Calculated properties

Within r2SCAN with HSE06 band edges, a-SiO2 with a W3Ag overlayer (remark: a learned potential made the glass; doubtful) is found to have a hole barrier of 5.307 eV.
Im-3m V(110)/I-43d Bi4Ge3O12(110) was studied in r2SCAN+rVV10 with HSE06 band edges (remark: this method failed a lab check: a barrier's change between two metals on one substrate), where its hole barrier equals 2.94 eV.
a-Nb0.6P0.4O2.5 on top of 4H-SiC was studied in r2SCAN with hybrid band edges (remark: a learned potential made the glass), where its hole barrier equals 1.999 eV.
Within r2SCAN with HSE06 band edges, Au3Ga on amorphous ZrO2 (remark: a learned potential made the glass; doubtful) is found to have a hole barrier of 3.544 eV.
a-ZrO2 with a largely disordered Cu3Lu overlayer, interfacial oxygen 7 nm⁻² was studied in r2SCAN with HSE06 band edges (remark: a learned potential made the glass; doubtful), where its hole barrier equals 4.053 eV.
a-HfO2 with a crystalline Ti3MoN4 overlayer, interfacial oxygen 4.5 nm⁻² was studied in r2SCAN with HSE06 band edges (remark: a learned potential made the glass; doubtful), where its hole barrier equals 2.991 eV.
a-SiO2 with a CdSb overlayer was studied in r2SCAN with HSE06 band edges (remark: a learned potential made the glass; doubtful), where its hole barrier equals 5.005 eV.
a-HfO2 with a crystalline ReRu overlayer, interfacial oxygen 7 nm⁻² was studied in r2SCAN with HSE06 band edges (remark: a learned potential made the glass; doubtful), where its hole barrier equals 2.689 eV.
Within r2SCAN with hybrid band edges, a-Lu0.8Si0.2O1.6 on top of 4H-SiC (remark: a learned potential made the glass) is found to have a hole barrier of 2.361 eV.
a-ZrO2 with a crystalline CuRu overlayer, interfacial oxygen 4.5 nm⁻² was studied in r2SCAN with HSE06 band edges (remark: a learned potential made the glass; doubtful), where its hole barrier equals 2.71 eV.
Within r2SCAN with hybrid band edges, a-Y0.9B0.1O1.5 on top of 4H-SiC (remark: a learned potential made the glass) is found to have a hole barrier of 2.483 eV.
Within r2SCAN with HSE06 band edges, a-HfO2 with a crystalline Pb overlayer (remark: a learned potential made the glass; doubtful) is found to have a hole barrier of 3.856 eV.
Within r2SCAN with HSE06 band edges, a-Al2O3 with a crystalline AuIr overlayer (remark: a learned potential made the glass; doubtful) is found to have a hole barrier of 3.166 eV.
Within r2SCAN with HSE06 band edges, a-HfO2 with a largely disordered Al3Hf overlayer, interfacial oxygen 7 nm⁻² (remark: a learned potential made the glass; doubtful) is found to have a hole barrier of 4.545 eV.
a-Al2O3 with a crystalline HfZrC2 overlayer, interfacial oxygen 4.5 nm⁻² was studied in r2SCAN with HSE06 band edges (remark: a learned potential made the glass; doubtful), where its hole barrier equals 4.465 eV.
a-HfO2 with a crystalline MoW overlayer, interfacial oxygen 2 nm⁻² was studied in r2SCAN with HSE06 band edges (remark: a learned potential made the glass; doubtful), where its hole barrier equals 3.878 eV.